Calculated properties

r2SCAN+rVV10 gives the etch step *SH + *SH → *S + H2S(g) (H2S forming from SH and a neighbouring SH; once the site has reacted with 2 HCl) on sphalerite-type ZnS(110), clean surface (cell area 1.22 nm²) (remark: the path doesn't form the gaseous product; the saddle covers only a later part of the step) a r(S-H) at the TS, bond formed of 1.57 Å, a sulfur-hydrogen distance in the transition-state geometry, for the bond that breaks of 1.82 Å, a S–Zn separation at the saddle point (shortest of 3 bonds broken in the reaction) of 2.40 Å, a length of the longest of 3 scissile S-Zn bonds in the transition-state geometry of 3.74 Å and a minimum possible magnitude of the TS imaginary frequency of 602 cm⁻¹.

r2SCAN+rVV10 on rev-vdW-DF2 geometries predicts that an ordered monolayer of the sulfonic acid C4H10O3S (R-SO3H → RSO3* + ½ H2, R = butyl) on bare Ni(111) surface (remark: not checked against measurements; a small difference, which magnifies errors) has a differential reaction energy per molecule from 3.21 to 3.85 molecules/nm² (negative = favorable) of -1.4 eV and a differential reaction energy per molecule from 3.85 to 4.81 molecules/nm² (negative = favorable) of -2.0 eV.

HSE06 predicts that Cu at the Al position (Cu_Al) in rhombohedral perovskite lanthanum aluminum oxide (spin-polarized, total moment 1 μB at charge state -1 and 0 μB at charge state -2) (remark: such barriers missed their lab check, and real ones can be far lower) has a classical activation energy for electron capture at charge -1, from the CC diagram of 0.00 eV, an electron capture barrier from Marcus theory (initial charge state -1) of 0.00 eV and a hole capture barrier from Marcus theory (initial charge state -2) of 2.01 eV.

r2SCAN+rVV10 gives the etch step (*N)2(*NH)SiCl + HF(g) + H2O(g) → (*N)2(*NH)SiF + HCl(g) + H2O(g) (HF replacing Cl, with H2O as the proton's relay) on Cl/NH-terminated β-Si₃N₄(0001) (6.0 Cl/nm², 6.0 NH/nm²) (in-plane cell area of 1.50 nm²) a transition-state shift in the cell's outward dipole moment, referenced to the surface before the step of 0.31 e Å and a dipole moment change Δμz per cell (z pointing out of the surface, after minus before the step, any volatile product removed) of 0.00 e Å.

PW6B95-D3(BJ)//ωB97X-D3(BJ) gives the pre-reaction complex of the gas-phase oxidative addition RuH₂(PF₃)₃ + NH₃ → RuH₃(NH₂)(PF₃)₃ (calculated as a singlet) (remark: not checked against measurements) an enthalpy relative to the separated reactants at 298 K of -125.0 kJ/mol.

harmonic transition-state theory on rev-vdW-DF2 gives the decomposition of surface-bound SiH₃CH₃ to surface-bound SiH₂CH₃ and H on Si-terminated PtSi(011) (b < a < c) bearing an F precoverage of 5.1 per nm² (A = 1.58 nm²) (remark: this method missed its lab check on clean surfaces' barriers; it may split as it lands) a log10 kf(200 °C) in s⁻¹ of 8.3, a log10 kf(300 °C) in s⁻¹ of 9.0 and a log10 kf(400 °C) in s⁻¹ of 9.5.

r2SCAN on HSE06 geometries predicts that Li at the Mg position paired with Li at the Mg position (Li_Mg–Li_Mg) in cubic magnesia (Fm-3m) (charge -1, spin 1/2, about C2v symmetry, nucleus: Mg with 6 O at 2.09 to 2.17 Å, 4.59 Å from the atom with the most spin, mean of 2 alike) (remark: HSE06, which gave the structure, may spread the hole too far; the isotropic part lacks core polarization) has an isotropic part of the ²⁵Mg hyperfine tensor of 0.61 MHz and an axial component b of the ²⁵Mg hyperfine tensor (A∥ = A_iso + 2b) of -0.13 MHz.

r2SCAN predicts that the Mn-C pair (Mn on Al's site and C off-centre on a vacant Ni site) in cubic nickel monoaluminide (Pm-3m) (CsCl structure type, 108-site cell, separated by 3.78 Å (4.75 Å between the unrelaxed lattice sites), 1 common host neighbour(s), C with 1 Ni and 4 Al neighbours) has a minimum C-Ni distance of 1.95 Å and a displacement of C from the ideal lattice site of 1.13 Å.

PW6B95-D3(BJ)//ωB97X-D3(BJ) gives the product complex of the gas-phase reaction Mo(N(CH3)2)4 + SiH(NH2)3 → MoH(N(CH3)2)3 + Si(NH2)3(N(CH3)2) (singlet; second reactant: a molecular model of a hydride on nitride; surface modeled: silicon nitride) (remark: not checked against measurements) an enthalpy relative to the separated reactants at 298 K of -28.6 kJ/mol.

HSE06-D3(BJ)//r2SCAN+rVV10 gives the etch step SOCl2(g) → Cl (on 2 Ga) + SOCl (on 1 Ga and 1 O) (SOCl2 breaking its S-Cl bond) on clean β-Ga₂O₃(010) surface (in-plane cell area of 1.37 nm²) (remark: not checked against measurements; the surface is metastable, as it has a lower form) an energy of adsorption before reaction (negative = favourable) of -1.22 eV and an energy of the product state with respect to the non-interacting reactants of -3.26 eV.

optB86b-vdW gives AbC/BcA-stacked PtSSe over PtSe₂ (Se, Pt and S planes from the bottom up) (stacking listed bottom to top, anions in uppercase, layers strained to a common in-plane lattice constant) (remark: not checked against measurements) a valence band edge referenced to the upper vacuum level of -6.160 eV and a CBM energy referenced to the top-surface vacuum level of -5.304 eV.

rev-vdW-DF2 predicts that a parallel bilayer of GaSe-type AlTe in AbbA BccB stacking (sites labeled bottom to top, uppercase for anions and lowercase for cations) (remark: not checked against measurements; sensitive to the choice of valence shells) has a perpendicular distance between facing atomic planes of neighbouring layers of 3.473 Å.

RPBE ΔSCF on r2SCAN+rVV10 geometries gives a Mg atom (bonded to 5 C, and to 2 Ni and Si of the surface) of adsorbed MgCp2 (with a ligand detached from its metal) on bare NiSi(010), in the setting Pnma, whose b is the shortest axis (coverage 0.89 per nm²) (remark: not checked against measurements; the thin slab distorts; the surface is metastable, as it has a lower form; partly dissociated, with a bond stretched by over 18%; at best metastable, as a reacted form is lower) a core-level Mg 2p3/2 binding-energy shift (relative to Mg bonded to 10 C in gaseous MgCp2, after adding the adsorbate-free surface's work function) of -1.55 eV.

r2SCAN+rVV10 predicts that the ligand transfer F* + HI → I* + HF, which hands I to a top In atom (originally bonded to 3 O and 3 F) on fluorinated bixbyite In2O3(111), with 3.4 F per nm² (1.78 nm² cell) (remark: not checked against measurements; the reagent may bind far more strongly at the surface's O) has an adsorption energy of the reactant in the initial state, negative when bound of -0.32 eV.

PBEsol gives a supported Bi_5 cluster on a single layer of MoSe₂ (lowest-energy structure found, unreacted with the surface) (remark: the same calculation in r2SCAN+rVV10 missed its lab check) an Eb/n relative to isolated adatoms (positive = attractive) of 2.02 eV, an adatom detachment energy (one atom, final state an isolated adatom) of 1.54 eV, a binding energy per atom relative to free atoms (positive = bound) of 2.37 eV and an energy required to break up into separate 3- and 2-atom clusters on the surface of 2.44 eV.

HSE06 gives B at the C position paired with S at the C position (B_C–S_C) in 4H-silicon carbide (4H polytype, charge 0, spin 1/2, on the hexagonal site of C and the quasi-cubic site of C, about C1 symmetry, nucleus: Si with 4 C at 1.88 to 1.89 Å, 2.72 Å from the atom with the most spin) (remark: probably depends on the cell's size; rough, as it's sensitive to the k-mesh; the isotropic part lacks core polarization) a smallest-magnitude principal value of the ²⁹Si hyperfine tensor of -29.2 MHz, a ²⁹Si hyperfine parameter A2 (principal values ordered by magnitude) of -29.4 MHz and a ²⁹Si HF tensor principal value Aii (largest in magnitude) of -34.6 MHz.

r2SCAN gives an In atom (with a share of the trapped electrons; neighbours O at 2.17, 2.19, 2.20 and 2.25 Å; nearest metal In at 2.94 Å; 1.91 Å from the defect) at an O vacancy holding one H (charge -1; as H on metal; the missing O was bonded to 2 In and 1 Ga; nearest metals In at 1.9 Å, In at 1.9 Å, Ga at 1.9 Å, In at 3.3 Å and Ga at 3.5 Å) in amorphous In-Ga mixed oxide with a molar In-to-Ga ratio of 1:2 (remark: not checked against measurements; a learned potential made the glass; metals trap two of the electrons, and in HSE06 such forms are almost never as stable as charge +1; without the cell's charged background, about 0.2 eV higher per unit of positive charge; with the core hole its sign may differ) an initial-state ΔBE(In 1s) vs. the In mean in the defect-free film of 0.32 eV and a ΔEB(In 1s, initial state) with respect to the same site in the defect-free cell of 0.33 eV.

r2SCAN predicts that MgZnO₂(Pmc21):Sb_Zn 6.25%, 1.3×10²¹ cm⁻³ (ordered alloy, periodic neutral dopants, undoped r2SCAN lattice parameters, site sym. m, w/o SOC) (remark: the same calculation in HSE06 missed its lab check; another form is close in energy, and other methods may prefer it; the mass is rough, as the band is strongly mixed) has an electron optical mass of 0.654 m_0 and an unscreened plasma frequency of 1.67 eV.

HSE06 predicts that the Si_C substitutional defect near the SiO₂-on-4H-SiC polar-face interfaces (model 3) (in 4H-SiC, 6.4 Å from Si-face SiO₂/4H-SiC(0001) interface 1, site coordinated by 4 Si) (remark: one site in one model) has a total spin magnetic moment (q = +1) of 1 Bohr magnetons, a nearest-neighbour distance of the Si atom (Si–Si), q = +1 of 2.172 Å, an intrinsic atomic orbital (IAO) partial charge of Si in charge state +1 of -0.13 e and a Hirshfeld spin on the main spin-bearing atom, Si, q = +1 of 0.23 Bohr magnetons.

HSE06 ΔSCF on r2SCAN+rVV10 geometries predicts that a surface O atom (bonded to H and Ga, and to Zr of the adsorbate; donating an H bond to O; 1.4 Å below the adsorbate-free surface's top heavy atom) beside the adsorbed product of the step O-Zr(NMe2)3* + H2O → O-Zr(NMe2)2(OH)* + HNMe2 (earlier: Zr(NMe2)4 binds at O-H and loses NMe2 as HNMe2) on a-InGaZnO₄ (6.9 OH/nm²) (0.86 nm⁻² coverage) (remark: its lab check passed, but had no case like this; one small patch, and a learned potential made the glass; the surface is metastable, as it has a lower form; the product may have lower forms) has a binding energy Eb of the oxygen 1s level with respect to the vacuum level of the surface without adsorbates (calibrated to one measured line) of 535.97 eV and an O 1s chemical shift referenced to the substrate's own O 1s line of 1.43 eV.

DD-PBE0 on HSE06 geometries predicts that Co at the Ti position (Co_Ti) in anatase titania (charge +1, spin 1, about Cs symmetry, nucleus: Ti with 6 O at 1.93 to 1.97 Å, 3.72 Å from the atom with the most spin) (remark: not checked against measurements; a lower, rearranged state exists) has an e²qQ/h of ⁴⁷Ti of 10.7 MHz.

r2SCAN ΔSCF on HSE06 geometries gives a Si atom (bonded to 4 Si at 2.35 to 2.42 Å; 2.3 Å from the defect's centre; 7.8 Å into the Si from the other interface) at a Si vacancy (charge -1; spin moment 1 μB; 9.3 Å into the Si from the interface) in a stack of Si₃N₄ on (001) silicon (remark: atoms' shifts narrowly missed their lab check; one small model of the interface; the mean of any spin-split line; the frozen core made Si's shifts 12% too large in test molecules) a change in the same atom's Si 2p binding energy on introducing the defect of -0.40 eV.

LC-ωPBE-D3(BJ)/SMD//B3LYP-D4 predicts that the reaction in water with H₂O₂ and Al(NH₂)₂(NH₃)(NHAl(NH₂)₂(NH₃)) as reactants and Al(NH₂)₂(NH₃)(OOH) and Al(NH₂)₃(NH₃) as products (non-ionized species at 1 mol·L⁻¹ in pure water, solvent not modeled explicitly) (remark: checked against only a few measurements) has a reaction Gibbs energy ΔrG at 25 °C of -39.2 kJ/mol.

ωB97M-V/SMD//B3LYP-D4 with 12 explicit outer waters and a learned potential's vibrations gives the aqueous conversion of [Cu(H2P2O7)(H2O)2]⁻ (seesaw, singlet, ligand bound by 2 phosphoryl O, protonated at phosphoryl O ×2) to [Cu(H2P2O7)(H2O)3]⁻ (tetrahedral, singlet, ligand bound by 1 phosphoryl O, protonated at phosphoryl O ×2) (balanced by liquid water; ligand, in any protonation state: pyrophosphate) (remark: not checked against measurements; unsure by about 10 kJ/mol) a ΔG° at 25 °C of 14.0 kJ/mol.